Simulation summary

compound  symmetry  case  functional  remark  result
α-LiAlO2  #166  -  PBE0@PBE  -  calculated band gap 9.05 eV
Ti2W2Co5Ni  #123  -  r2SCAN meta-GGA  -  calculated band gap 0.00 eV
Si3Ge2Sn  #156  +1.5% uniaxial strain parallel to [1-100]  DFT-LDA  -  energy relative to the unstrained cell 1.541 meV/atom; uniaxial stress, positive in tension 1.732 GPa
ZrAs  #225  -  SevenNet-l3i5 (machine-learned potential)  without LO-TO splitting  highest zone-center phonon frequency 190 cm-1
ZrTa5C6  P2/m  -3% biaxial strain in the (001) plane  PET-OMAD-S (machine-learned potential)  -  energy relative to the unstrained cell 29.52 meV/atom; mean in-plane stress, positive in tension -14.98 GPa
ordered CdS0.5Se0.5  #156  biaxial ε∥ = +0.75%, (0001) plane  PBE+D4  without LO-TO splitting  highest zone-center phonon frequency 259 cm-1
PtNiSi2  Pmc21  -3.6% uniaxial strain along [010]  DFT-LDA  -  density of states within about 0.2 eV of the Fermi level 0.213 states/eV per atom
ordered Cd0.5Hg0.5Se  #156  -1.2% uniaxial strain parallel to [1-100]  DFT (PBE)  -  volume 30.3 Å³/atom